Calculated properties

InVSe2 (11-20) surface [#187], 4.9 Å film | r²SCAN | surface energy: 0.72 J m-2